{"compound": "NpPd2Sb2", "space_group": "I4/mmm, tetragonal", "method": "PBE", "formation enthalpy [eV atom⁻¹]": -0.37}
{"compound": "LuTaRu6B", "space_group": "F-43m, cubic", "method": "r2SCAN", "magnetic moment [μ_B/atom]": 0.00}
{"compound": "trisodium vanadate", "space_group": "Pmn21, orthorhombic", "method": "PBE", "mean atomic volume [Å³ per atom]": 15.3}
{"compound": "Na2CaTi2O5", "space_group": "C2/m, monoclinic", "method": "r2SCAN", "magnetic moment [μ_B/atom]": 0.00}
{"compound": "MoSCl3", "space_group": "C2/c, monoclinic", "method": "PBE", "theoretical E_g (direct) [eV]": 1.09}
{"compound": "AgNi2F6", "space_group": "P21/c", "method": "r2SCAN+U", "calculated density [g/cc]": 5.13, "decomposition energy ΔE_d (compound minus competing phases) [meV/atom]": 42}
{"compound": "Ag3P11", "space_group": "Cm, monoclinic", "method": "r2SCAN", "formation enthalpy [eV atom⁻¹]": -0.06}
{"compound": "CsLiCd3S4", "space_group": "R3m", "method": "HSE06", "mean atomic volume [Å³ per atom]": 25.8}
{"compound": "BaS2O7", "space_group": "C2", "method": "r2SCAN", "theoretical E_gap [eV]": 6.61}
{"compound": "CsAcCl4", "space_group": "I41/amd, tetragonal", "system": "ISPIN = 1", "method": "PBE", "mean atomic volume [Å³ per atom]": 34.7}
{"compound": "CsMn(CN)3", "space_group": "Fm-3m", "method": "r2SCAN", "maximum on-site magnetic moment [μ_B]": 4.19, "net magnetization [T]": 0.00, "energy gain of the FM state over the most stable alternative spin configuration [meV per magnetic atom]": -19}
{"compound": "LuCuW2O8", "space_group": "P-1, triclinic", "system": "temperature: 1200", "method": "PET-MAD corrected by r2SCAN, by classical dynamics", "mean CLTE, 300 K to 1200 K (MD, DFT-corrected potential) [×10⁻⁶ K⁻¹]": 6.2}
{"compound": "Sn2TeS6", "space_group": "P-31m, trigonal", "method": "r2SCAN+rVV10", "magnetic moment [μ_B/atom]": 0.00}
{"compound": "Li3ScO3", "space_group": "P-31m, trigonal", "method": "r2SCAN", "formation enthalpy [eV atom⁻¹]": -2.60}
{"compound": "LiYPt2P2", "space_group": "P-3m1, trigonal", "method": "r2SCAN", "calculated density [g/cc]": 9.42, "decomposition energy ΔE_d (compound minus competing phases) [meV/atom]": 62, "atomization energy per atom [eV atom⁻¹]": 5.07, "Fermi-level density of states [per eV per atom]": 0.32}
{"compound": "RbCaAlF6", "space_group": "F-43m", "method": "r2SCAN", "calculated density [g/cc]": 3.25, "decomposition energy ΔE_d (compound minus competing phases) [meV/atom]": 34, "atomization energy per atom [eV atom⁻¹]": 5.12}